Computed values

At the r2SCAN level, O bound to the N vacancy in hafnium(III) nitride (space group Fm-3m, No. 225) (O next to 6 Hf) shows a closest O-Hf contact of 2.33 Å and an off-centre distance of oxygen from the closest ideal nitrogen site (vacated) of 0.00 Å.
According to HSE06-D3(BJ)//r2SCAN+rVV10, the reaction Cu* + 2 Cl* + DME(g) → Cu vacancy + CuCl2(DME)(g) (DME = 1,2-dimethoxyethane) at a top Cu atom (originally bonded to 4 Cl) on CuCl2(001) (1.67 nm² cell) (remark: not checked against measurements; a lower magnetic state may exist; its electronic state is in doubt) has a net reaction energy per atom removed of 2.57 eV.
At the a mean-field microkinetic model on RPBE//rev-vdW-DF2 (worse than guessing on published processes) level, the RuCl4/(CH3)3CNH2 thermal ALD process for Ru on Ru(0001) (doses: 10 Pa for 2 s then 100 Pa for 10 s, with 5 s purges) (remark: this model missed its lab check; no growth of Ru; that may be false, as this functional puts deposition too far uphill) shows a net Ru growth per cycle at 100 °C of 0.00 atoms/nm², a net Ru growth per cycle at 200 °C of 0.00 atoms/nm², a net Ru growth per cycle at 300 °C of 0.00 atoms/nm² and a net Ru growth per cycle at 400 °C of 0.067 atoms/nm².
According to rev-vdW-DF2, HCOOH adsorbed on Mo(110), with half a layer of O in threefold hollows (2×1) (coverage 0.89 per nm², intact) (remark: at best metastable, as a reacted form is lower in r2SCAN+rVV10) has a shortest bond from adsorbate O to surface Mo of 2.20 Å.
According to optB88-vdW//r2SCAN+rVV10, the reaction C4H12NOSi* + H* → C4H13NOSi at a full inhibitor layer of bis(dimethylamino)dimethylsilane (bound by SiMe2(NMe2)2 + H* → SiC4H12N* + C2H7N; 1.4 per nm²) on Cu2O(100) with 5.6 bridging OH/nm² (model of native copper oxide) (1.43 nm² cell) (remark: r2SCAN+rVV10 missed its lab check on layers' densities and losses; its electronic state is in doubt) has a reaction energy to the separated products of 3.52 eV and a desorption energy of the gaseous by-product of 1.60 eV.
According to ωB97M-V/SMD//B3LYP-D4, the first transition state in the aqueous cleavage of the Al-N bond of Al(OH)2(H2O)-NHAl(OH)2(H2O) (a cluster model of AlN) by F⁻ (3 further explicit waters, etchant at 1 mol/L, a path on which the metal first binds the new group; at this point: Al-F forms and 2 H transfers) has a Wiberg bond order (WBO) of the aluminum–nitrogen bond to the leaving group of 0.43, a net atomic charge of the aluminum centre from intrinsic atomic orbitals of 1.47 e, an intrinsic atomic orbital (IAO) charge of the departing nitrogen of -1.05 e and a Wiberg bond order of the Al–F bond being formed of 0.19.
According to transition-state theory on optB88-vdW//r2SCAN+rVV10, the reaction Ru(C6H6)(chd) → C12H13Ru* + H* (by C-H scission; Ru(C6H6)(chd) = (benzene)(1,3-cyclohexadiene)ruthenium) on amorphous MoO3 with 4.1 OH/nm² (model of the native oxide on Mo) (1.46 nm² cell, gas at 10 Pa) (remark: r2SCAN+rVV10 missed its lab check on sticking probabilities; a lower path may exist; an upper limit; its electronic state is in doubt; one patch of a glass that a learned potential made; with estimated vibrations) has a log10[k(250 °C)/s⁻¹] for the adsorbed precursor state reacting of -1.8.
At the r2SCAN level, wurtzite Al0.75Sc0.25N containing 16.7 at.% gallium relative to total cations ((0001) film at +3% biaxial strain, one quasi-random Al28Sc12Ga8N48 cell) (remark: not checked against measurements) shows a √(C33^D/ρ) of 8.36 km s⁻¹.
According to HSE06 on r2SCAN+rVV10 geometries, an unsupported (101) nanosheet comprising 4 cationic layers of t-HfO2 (P42/nmc) (indexed on a 3.6 × 3.6 × 5.2 Å cell, bare) (remark: not checked against measurements; the k-mesh can miss a band edge) has an energy from the valence band maximum to the vacuum level (average of both surfaces) of 7.85 eV, an average electron affinity (EA) of the top and bottom surfaces of 1.94 eV and a calculated band-gap energy (counting any surface states) of 5.90 eV.
At the HSE06 level, Re on a lattice site (ReC) in carbon (space group Fd-3m, No. 227) shows a shortest Re–C separation, defect charge +1 of 1.83 Å, a displacement of Re from the lattice site in charge state +1 of 0.04 Å, a shortest Re–C separation, defect charge 0 of 1.83 Å, a displacement of Re from the lattice site in charge state 0 of 0.02 Å, a shortest Re–C separation, defect charge -1 of 1.83 Å and a displacement of Re from the lattice site in charge state -1 of 0.01 Å.
At the r2SCAN+rVV10 level, an F atom (bonded to W; one of 5 alike) of intact adsorbed WF6 on amorphous Si3N4 with NH2 and NH surface densities of 4.3 and 4.3 nm⁻², respectively (coverage 0.86 per nm²) (remark: one small patch, and a learned potential made the glass; the surface is metastable, as it has a lower form; partly dissociated, with a bond stretched by over 18%) shows a d_F-W of 1.87 Å and a vertical position with respect to the top non-H surface atom prior to adsorption of 2.2 Å.
According to r2SCAN+rVV10, the reaction SiHCl3(g) → SiHCl2* + Cl* (dissociative adsorption; the two halves go to the two atoms of one dimer) at whichever two nearby dimer atoms give the lowest path (bare Si and bare Si) on clean Si(001)-(2×1) under −3.0% biaxial strain (2.22 nm² cell) has a TS distance between the two Si atoms that become bonded of 2.98 Å, a d(Cl–Si) at the TS (bond formed) of 2.38 Å, a d(Si–Cl) at the TS (bond cleaved) of 2.17 Å and a lower bound on the imaginary vibrational wavenumber of the transition state of 89 1/cm.
At the r2SCAN level, an O atom (bonded to 2 In and 1 Zn at 1.88 to 2.12 Å) in amorphous InGaZnO4 of low density (5.24 g/cm³) (defect-free, quenched sample 1) (remark: such values missed their lab check; a learned potential made the glass) shows a ¹⁷O quadrupole coupling constant (C_Q) of 3.95 MHz and a η (EFG) of 0.43.
At the PBEsol ΔSCF on r2SCAN+rVV10 geometries level, a Sn atom (in C4H12N2Sn, which has no bond to the surface; bonded to 2 N) of reacted Sn(NMe2)4 (split into C4H12N2Sn (with no bond to the surface), C2H6N (on Si) and C3H9N (with CH3 from the slab, with no bond to the surface)) on α-cristobalite SiO2(101) surface with 2.4 OSi(CH3)3 and 2.4 OH groups per nm² (coverage 0.61 per nm²) (remark: not checked against measurements; one of several forms of this termination; other products may be lower) shows a core-level Sn 3d5/2 binding-energy shift (relative to Sn bonded to 4 N in gaseous Sn(NMe2)4) of -1.51 eV.
According to r2SCAN, N-decorated O vacancy near the interface of amorphous Al2O3 on amorphous InGaZn4O7 (0.4 Å into the amorphous Al2O3 from interface 2) (remark: one site in one model; a nearby site is lower; a lower state of another sort isn't counted; includes a wider rearrangement of the stack; an unsure charge correction; a lower structure may be missing; not checked against measurements) has a binding energy of N relative to a free N atom (positive if bound), Fermi level at the VBM of amorphous InGaZn4O7 of 1.78 eV, an energy released on binding a free N atom, with the Fermi level at mid-gap of amorphous InGaZn4O7 of 2.68 eV and an energy required to remove the N atom to a free atom, with the Fermi level at the CBM of amorphous InGaZn4O7 of 4.57 eV.
At the PBE0-D3(BJ)//ωB97X-D3(BJ) level, the dissociative attachment process e + SnH3(NCO) → H⁻ + SnH2(NCO) in the gas phase (remark: not checked against measurements) shows a thermochemical threshold at 0 K of 2.44 eV.
At the ωB97M-V//ωB97X-D3(BJ) level, the gas-phase dissociation SiPhCl2 → SiCl2 + Ph (remark: not checked against measurements) shows a bond dissociation energy (BDE) at 0 K of 2.33 eV.
According to PBE0-D3(BJ)/SMD//B3LYP-D4, Sn silicate Sn-O scission by HF2⁻ (Sn(OH)3-OSi(OH)3 cluster, aqueous phase) (3 further explicit waters, etchant at 1 mol/L, a path on which the metal first binds the new group) (remark: this method missed its lab check; the metal has fewer neighbors than in many solids, so may react far more easily than its film; the metal may hold too few waters; ωB97M-V's barriers on metals are below measured ones; forms with a further bridge, which can be much lower, were left out) has a Δ‡G at 25 °C (greatest increase from the reactants or any preceding local minimum) of 44.6 kJ mol⁻¹ and a per-bond log10 TST rate (rate in s⁻¹) for 1 M etchant at T = 25 °C of 5.0.
According to PBEsol, TiO2 in the rutile structure with Hf occupying 1 of the Ti sites in 8 formula units ((110) film at -2% biaxial strain, space group C2/m, the ideal rutile cell's axes a ≤ b, single domain at 0 K and fixed strain) (remark: the same calculation in r2SCAN+rVV10 missed its lab check; for one orientation of the dopants; undoped rutile TiO2 comes out much too soft) has a mean zero-frequency dielectric permittivity ε(0) of 113, a static relative permittivity along the film normal of 126, a static dielectric constant along a of 111, a total (electronic + ionic) dielectric constant along b of 111 and a static relative permittivity along the c axis of 117.
At the RPBE//rev-vdW-DF2 level, CH2* on Co/Si-terminated CoSi(100) (remark: the same calculation in rev-vdW-DF2 missed its lab check) shows a reaction energy of formation from gaseous CH4 and gaseous H2 of 1.21 eV.
At the r2SCAN level, the B interstitial (B_i) in magnesium aluminium oxide spinel (remark: the spin is unsure; a lower state may be missing) shows a local magnetic moment on the B atom in charge state -1, within its PAW sphere of 0.58 Bohr magnetons and a local magnetic moment on the B atom in charge state -2, within its PAW sphere of 0.32 Bohr magnetons.
At the r2SCAN level, an O3≡Ge• dangling bond near the GeO2/Ge(001) interface (3.7 Å into the amorphous GeO2 from interface 2, total charge 0, reaction: Ge• + NH3 → Ge-NH2 + H) (remark: one path at one site in one model; the bonds that change differ from those named; an end point may not be fully relaxed; the end is hardly a minimum; the reactants have a lower arrangement; the products have a lower arrangement; only H's modes are counted, with one too many at the saddle; not checked against measurements) shows a change in forward barrier height due to zero-point energy, for hydrogen of -0.263 eV, a ZPE correction to the forward barrier (D) of -0.186 eV, a ZPE correction to the reverse activation energy (H) of -0.011 eV, a zero-point energy correction to the reverse barrier for deuterium of -0.008 eV, a zero-point energy contribution to ΔE of reaction, with hydrogen of -0.252 eV and a ΔZPE of reaction for D of -0.178 eV.
At the CCSD(T)//ωB97X-D3(BJ) level, gaseous SiH4 (name: silane) (remark: not checked against measurements) shows an IE_ad (rearranged cation structure) of 10.97 eV.
According to r2SCAN-D4//ωB97X-D3(BJ), gaseous RuF6 (name: ruthenium hexafluoride) (remark: the singlet is spin-contaminated, so the true gap is probably about twice this) has an electronic energy difference (singlet minus triplet) of 0.30 eV.